DFT results

Task: estimate the r2SCAN meta-GGA result for Ba2V2O7 (P-1).
Answer: mean atoms-in-molecules (AIM) basin volume for Ba 24.1 Å3, mean atoms-in-molecules (AIM) basin volume for V 7.6 Å3 and mean atoms-in-molecules (AIM) basin volume for O 16.7 Å3

Q: What does r2SCAN meta-GGA give for Sr₃Ir₂Zn₄ (C2/m)?
A: The mean atoms-in-molecules (AIM) basin volume for Sr is 20.0 Å3, the mean atoms-in-molecules (AIM) basin volume for Ir is 31.8 Å3 and the mean atoms-in-molecules (AIM) basin volume for Zn is 21.7 Å3.

Task: estimate the r2SCAN meta-GGA result for Nb₅Si₂P (I4/mcm).
Answer: mean atoms-in-molecules (AIM) basin volume for Nb 15.1 Å3, mean atoms-in-molecules (AIM) basin volume for Si 16.0 Å3 and mean atoms-in-molecules (AIM) basin volume for P 19.1 Å3

Q: What does r2SCAN+rVV10 give for Ba₄Mg₂RhCu (P-6m2)?
A: The mean atoms-in-molecules (AIM) basin volume for Ba is 49.5 Å3, the mean atoms-in-molecules (AIM) basin volume for Mg is 17.3 Å3, the mean atoms-in-molecules (AIM) basin volume for Rh is 46.3 Å3 and the mean atoms-in-molecules (AIM) basin volume for Cu is 41.1 Å3.

Q: What does r2SCAN meta-GGA give for Y3RhSn3 (C2/m)?
A: The mean atoms-in-molecules (AIM) basin volume for Y is 17.5 Å3, the mean atoms-in-molecules (AIM) basin volume for Rh is 25.6 Å3 and the mean atoms-in-molecules (AIM) basin volume for Sn is 32.4 Å3.

Q: What does r2SCAN meta-GGA give for ordered Zr₀.₅Ti₀.₅Nb₂ (P2/m)?
A: The mean atoms-in-molecules (AIM) basin volume for Zr is 16.9 Å3, the mean atoms-in-molecules (AIM) basin volume for Ti is 13.2 Å3 and the mean atoms-in-molecules (AIM) basin volume for Nb is 20.5 Å3.

Q: What does r2SCAN meta-GGA give for CaCoN3 (C2/m)?
A: The mean atoms-in-molecules (AIM) basin volume for Ca is 13.3 Å3, the mean atoms-in-molecules (AIM) basin volume for Co is 14.6 Å3 and the mean atoms-in-molecules (AIM) basin volume for N is 15.2 Å3.

Q: What does r2SCAN meta-GGA give for NiPd₂Pt₃ (C2/c)?
A: The mean atoms-in-molecules (AIM) basin volume for Ni is 10.6 Å3, the mean atoms-in-molecules (AIM) basin volume for Pd is 14.2 Å3 and the mean atoms-in-molecules (AIM) basin volume for Pt is 16.2 Å3.

Q: What does r2SCAN meta-GGA give for Sc₈Ru₂In (Imm2)?
A: The mean atoms-in-molecules (AIM) basin volume for Sc is 13.8 Å3, the mean atoms-in-molecules (AIM) basin volume for Ru is 41.6 Å3 and the mean atoms-in-molecules (AIM) basin volume for In is 41.2 Å3.

Task: estimate the r2SCAN+rVV10 result for C₄H₁₄GaN (Pnma).
Answer: mean atoms-in-molecules (AIM) basin volume for N 12.6 Å3, mean atoms-in-molecules (AIM) basin volume for H 7.7 Å3, mean atoms-in-molecules (AIM) basin volume for Ga 16.3 Å3 and mean atoms-in-molecules (AIM) basin volume for C 8.8 Å3

Q: What does r2SCAN meta-GGA give for Ba₂ZnSn (P2₁/m)?
A: The mean atoms-in-molecules (AIM) basin volume for Ba is 33.9 Å3, the mean atoms-in-molecules (AIM) basin volume for Zn is 35.1 Å3 and the mean atoms-in-molecules (AIM) basin volume for Sn is 50.3 Å3.

Q: What does r2SCAN+U give for Li₄CrOsO₆ (C2)?
A: The mean atoms-in-molecules (AIM) basin volume for Li is 2.9 Å3, the mean atoms-in-molecules (AIM) basin volume for Cr is 7.5 Å3, the mean atoms-in-molecules (AIM) basin volume for Os is 10.6 Å3 and the mean atoms-in-molecules (AIM) basin volume for O is 12.7 Å3.